amorphous SiO₂ with 4.1 OH per 100 Å² of surface, reaction O-H* + Ru(dmpd)2 → O-Ru(dmpd)* + Hdmpd (Ru(dmpd)2 = bis(2,4-dimethylpentadienyl)ruthenium) at a full inhibitor layer of bis(dimethylamino)dimethylsilane (bound by SiMe2(NMe2)2 + H* → SiC4H12N* + C2H7N; 2.1 per nm²), 1.45 nm² surface unit cell | r²SCAN+rVV10 (remark: not checked against measurements; one patch of a glass that a learned potential made; the separated products may be too high; the slab has a lower form) | reaction energy (from the separated reactants to the separated products) 1.63 eV
free-standing brookite TiO₂(100) slab with 6 cation layers, indexing cell 9.2 Å × 5.4 Å × 5.1 Å, H₂O uptake of 3 per 28 Å² per side | one-shot HSE06 on r²SCAN+rVV10 orbitals and geometries (remark: not checked against measurements; these methods wrongly put other TiO2 phases below rutile) | energy relative to the bulk rutile (P42/mnm) phase and free H2O at 0 K -161.7 meV per cation | energy of the crystal that it was cut from relative to the bulk rutile (P42/mnm) phase -42.7 meV per cation
Si(111) with every atop Si site capped by one H atom, ordered monolayer of the alkyne C12H5F17 (Si-H* + R-C≡CH → Si-CH=CHR*, R = 1H,1H,2H,2H-perfluorodecyl), coverage 2.23 molecules nm⁻², 2 per surface cell | BEEF-vdW on rev-vdW-DF2 geometries (remark: this kind of calculation missed its lab check; such changes were mostly too negative) | change in work function on coating (the step in the vacuum level, with no band bending) -0.22 eV
amorphous InGaZnO4 (cooled at 3 K/ps), In atom (bonded to 5 O; to 6 O without the defect; 2.42 Å from the defect) at an O vacancy holding one H (charge +1; as H on metal; the missing O was bonded to 2 In and 1 Ga; nearest metals Ga at 1.8 Å, In at 2.0 Å, In at 2.4 Å, Zn at 3.2 Å and Zn at 3.3 Å) | r2SCAN (remark: not checked against measurements; a learned potential made the glass; without the cell's charged background, about 0.2 eV higher per unit of positive charge; with the core hole its sign may differ) | initial-state In 1s binding-energy shift (relative to its element's mean in the defect-free film) 0.51 eV | initial-state In 1s binding-energy shift (relative to the same atom without the defect) 0.41 eV
Pca2₁ ZrO₂ with 6.25% Al on cation sites, compensated by vacancies on 1.56% of O sites, εxx = εyy = 0% referred to the polar phase's (111) plane, this phase's own lowest-energy orientation, one SQS realization, Zr₃₀Al₂O₆₃ | HSE06 on r²SCAN+rVV10 geometries (remark: not checked against measurements) | energy relative to the polar Pca21 film 0.0 meV per formula unit
alumina (Al₂O₃) (R3̄c), corundum structure, uniaxial tension along [101̄0], all other stress components relaxed | r2SCAN | shortest Al-O distance (among the unstrained crystal's neighbours, at the highest stress) 1.81 Å | longest Al-O distance (among the unstrained crystal's neighbours, at the highest stress) 2.24 Å
hafnium oxide (HfO₂) (Pca2₁), Ta substituting for Hf, total spin moment of 0 μB in the +1 charge state and 1 μB in the 0 charge state | DD-r²SCAN | transition level above valence band (+1/0) 5.03 eV | transition level below conduction band (+1/0) 1.85 eV
Al₃YN₄ (Cm), Co substituting for Y, atomically ordered alloy | DD-RSH-CAM | distance from the Co atom to its nearest neighbour, N (charge -1) 2.01 Å | displacement of the Co atom from the lattice site (charge -1) 0.06 Å
GaN (wurtzite), Dy content 33.3% of cation sites, stress-free, single Ga₃₂Dy₁₆N₄₈ special quasirandom structure, collective polarization reversal through the hexagonal-BN-like intermediate | r²SCAN+rVV10 | mean travel of the anions relative to the cations 1.184 Å | effective charge of an anion over its travel -3.01 e
amorphous oxide with a metal composition of In:Ga:Zn = 1:1:2, Zn atom (bonded to 5 O at 2.03 to 2.09 Å), quenched structure 2, no defects | r²SCAN with semicore states (remark: such values missed their lab check; a learned potential made the glass) | quadrupole coupling C_Q of ⁶⁷Zn 18.2 MHz
gas-phase ligand exchange Nb((CH3)3CN)(N(CH3)2)3 + Al(CH3)3 → Nb((CH3)3CN)(N(CH3)2)2(CH3) + Al(N(CH3)2)(CH3)2 | r²SCAN-D4//ωB97X-D3(BJ) (remark: not checked against measurements) | reaction enthalpy at 298 K 0.1 kJ/mol
ethyl mercaptan (C2H5SH) on a bare (110)-oriented RuO₂ substrate, adsorbed without dissociation, 0.85/nm² | r²SCAN+rVV10 (remark: the slab's magnetism is unchecked; the slab's magnetism is probably much exaggerated; at best metastable, as a reacted form is lower in r2SCAN+rVV10) | shortest bond from adsorbate S to surface Ru 2.43 Å | shortest hydrogen bond (S-H···O, from the adsorbate's H to the acceptor) 2.12 Å | largest change in S-H bond length on adsorption 0.015 Å | largest change in C-H bond length on adsorption 0.014 Å
few-layer MoSe₂ (4 layers, stacking order AbA CaC AbA BaB), atomic planes listed from the bottom, A/B/C for anions and a/b/c for cations | rev-vdW-DF2 (remark: not checked against measurements) | lattice constant (fixed at the lone layer's) 3.294 Å | interlayer binding energy (per interface) 22.73 meV/Å² | electrostatic potential step (vacuum above minus below) -0.1 mV | out-of-plane 2D polarization (positive upward) -0.001 pC/m
the reaction CH3CHCH* → CH3CCH* + H* on Mo(111) | optB88-vdW//rev-vdW-DF2 (remark: not checked against measurements) | reaction energy (each species adsorbed separately) -0.50 eV
wurtzite-structure ZnO containing 4.17 at.% lithium and 4.17 at.% aluminum relative to total cations, no applied stress, one SQS realization with cell contents Zn₄₄Li₂Al₂O₄₈, uniformly poled (one domain) | r2SCAN (remark: not checked against measurements) | piezoelectric constant e33 1.24 C/m² | piezoelectric constant e31 -0.63 C/m² | piezoelectric constant e15 -0.48 C/m² | piezoelectric constant e31,f of a clamped film -1.24 C/m²
LiAl₃ (Pm3̄m), Li_Al-V_Al pair | PBEsol (remark: not checked against measurements) | binding energy (positive if they attract) (Al vacancy and Li on Al's site) 0.07 eV
second intermediate in the aqueous oxidation of the Ge-Si bond of GeHF2-SiH3 (a cluster model of SiGe) by H2O2, 3 further explicit waters, etchant at 1 mol/L, multistep oxidation; at this point: with the bond broken and nothing in its place | ωB97M-V/SMD//B3LYP-D4 | intrinsic atomic orbital charge on the central Ge 0.62 e | intrinsic atomic orbital charge on the leaving Si 1.03 e
gas-phase reaction GeMe(NH2)3 → GeMe(NH2)2 + NH2 | r²SCAN-D4//PBE0-D3(BJ) (remark: not checked against measurements) | bond dissociation enthalpy at 298 K 339.6 kJ/mol
clean Ru(0001) surface, reaction [C4H11O3P]* + Ru(dmbd)(CO)3 → [C4H11O3P]Ru(dmbd)(CO)2* + CO (Ru(dmbd)(CO)3 = tricarbonyl(2,3-dimethylbutadiene)ruthenium) at a full inhibitor layer of butylphosphonic acid (bound by BuPO3H2 → PC4H10O3* + ½ H2; 5.7 per nm²), less one molecule per cell,, surface cell area 1.57 nm², p = 10 Pa | transition-state theory on rev-vdW-DF2//r²SCAN+rVV10 (remark: not checked against measurements; a higher saddle may lie on the way; a spectator ligand has slipped on or left its metal; the reference layer relaxed to a lower form; with estimated vibrations) | log10 of the net rate per site in s⁻¹, ignoring competing reactions (150 °C) -35.9 | log10 of the net rate per site in s⁻¹, ignoring competing reactions (250 °C) -29.6 | log10 of the net rate per site in s⁻¹, ignoring competing reactions (350 °C) -25.2
aqueous conversion of [Sr(C2H4O7P2)(H2O)5]²⁻ (distorted square antiprismatic, singlet, ligand bound by 1 alcohol OH and 2 phosphoryl O, protonated at coordinated alcohol O) to [Sr(C2H4O7P2)(H2O)3]²⁻ (octahedral, singlet, ligand bound by 3 phosphoryl O, protonated at alcohol O), balanced by liquid water; ligand, in any protonation state: 1-hydroxyethane-1,1-diphosphonate | r²SCAN-D4/SMD//B3LYP-D4 with no outer waters (remark: not checked against measurements) | standard Gibbs energy change at 25 °C 11.1 kJ/mol
transition structure for Ir(CH₂CHCH₂)(SiH₃)₂(CO)₂ formation from Ir(CH₂CHCH₂)(CO)₂ and Si₂H₆ by gas-phase oxidative addition, singlet reaction channel | ωB97X-D3(BJ) | magnitude of the imaginary frequency 165 cm-1 | total Hirshfeld charge on the first reactant's atoms 0.09 e
clean Pd(111) surface, etch step CCl4(g) → CCl3 (on 2 Pd) + Cl (on 3 Pd), where the CCl3 is held only through its Cl, with no bond from its C to the surface (CCl4 breaking its C-Cl bond), surface unit cell of 1.05 nm² | r²SCAN+rVV10 (remark: not checked against measurements; a barrierless path may exist; a far lower form of the product probably exists; r2SCAN+rVV10's magnetism here may be an artefact) | reverse barrier 0.44 eV
AlN(101̄0)-supported Pt_5 cluster (bare support), best structure from the search, no reaction with the substrate | r²SCAN+rVV10 (remark: this method missed its lab check; a larger cell may hold a lower, longer shape) | binding energy per atom against isolated adatoms (positive if bound) 0.82 eV | energy to detach one atom as an isolated adatom 1.38 eV | energy per atom relative to the bulk metal 1.05 eV | binding energy per atom against free atoms (positive if bound) 5.06 eV | energy to split into adsorbed clusters of 3 and 2 atoms 1.86 eV
aqueous cleavage of the Si-O bond of Si(CH3)2-O in the ring Si(CH3)2O(SiH2O)2 (a cluster model of a low-k organosilicate) by water, direct mechanism in pure water, no adduct, 3 extra explicit H2O | LC-ωPBE-D3(BJ)/SMD//B3LYP-D4 (remark: this method missed its lab check) | Gibbs energy of the reactant complex relative to the separated reactants (25 °C) 26.0 kJ/mol | Gibbs energy of the transition state relative to the separated reactants (Si-O forms, Si-O breaks and 4 H transfers, 25 °C) 133.0 kJ/mol | Gibbs energy of the product complex relative to the separated reactants (25 °C) 11.1 kJ/mol
3C-SiC crystal (F-43m) with 3.0×10²¹ antimony atoms per cubic centimeter incorporated on 6.25% of its silicon sites, periodically repeated neutral dopants, lattice constants fixed at the undoped r2SCAN values, no SOC | r2SCAN (remark: the same calculation in HSE06 missed its lab check) | optical effective mass (undoped host with as many electrons in rigid bands) 0.413 m_e | unscreened plasma energy (undoped host with as many electrons in rigid bands) 3.18 eV
cyclo[CH(SiCl)CHCHCHCH] adsorbed on Ru/Si-terminated CsCl-type RuSi(110) | rev-vdW-DF2 | net Bader charge on the adsorbate -0.02 e | work function change on adsorption (one adsorbate per 0.97 nm²) -0.49 eV | highest harmonic wavenumber of the adsorbate 3102 cm-1
gas-phase ion-pair formation e⁻ + GeCl3(NEt2) → GeCl2(NEt2)⁺ + Cl⁻ + e⁻ | PBE0-D3(BJ)//ωB97X-D3(BJ) (remark: not checked against measurements) | thermochemical threshold energy at 0 K 7.41 eV
the reaction N(CH3)2* → CH3NCH2* + H* on Ir(111) | rev-vdW-DF2 (remark: not checked against measurements) | reaction energy (each species adsorbed separately) -0.54 eV
aqueous reaction Si(OH)₃-NH₂ + OH⁻ (Si–N scission, SiN_x cluster model), associative pathway, 3 additional explicit waters, etchant concentration 1 mol/L | PBE0-D3(BJ)/SMD//B3LYP-D4 (remark: this method missed its lab check; ωB97M-V's Si-N barriers are far below those from measured etch rates) | Gibbs energy barrier at 25 °C (largest rise from the reactants or any minimum reached first) 52.6 kJ/mol | log10 of the Eyring rate per bond in s⁻¹ (25 °C, 1 mol/L of etchant) 3.6
amorphous Si2N2O with 1.7 NH2, 3.4 OH and 3.4 NH per nm², surface O atom (bonded to H and Si; 0.4 Å below the surface's top heavy atom) | r²SCAN on r²SCAN+rVV10 geometries (remark: one small patch, and a learned potential made the glass; the surface is metastable, as it has a lower form) | Bader charge of O (ground state) -1.46 e | Bader charge of O (with the core hole, counting its charge) -0.85 e
(111)-oriented CoSi₂ with a bare surface ending in the atomic planes Si, Co, Si, surface Co atom (bonded to 7 Si, and to Ga of the adsorbate; 0.6 Å below the adsorbate-free surface's top heavy atom) beside reacted GaEt3 (split into C4H10Ga (on Co and Si) and C2H5 (on Si)), adsorption density 0.91 nm⁻² | PBEsol ΔSCF on r²SCAN+rVV10 geometries (remark: its lab check passed, but had no case like this; its calibration, in a metal, may not carry over; other products may be lower) | core-level Co 2p3/2 binding energy (from the Fermi level, calibrated to one measured line) 778.38 eV
the gas-phase dissociation MoMe(CO) → Mo(CO) + CH3 | r²SCAN-D4//ωB97X-D3(BJ) (remark: not checked against measurements) | bond dissociation energy at 0 K 2.41 eV